Calculated properties

- NiSnSb [F-43m, cubic]: N12 atomic volume 20 A^3/atom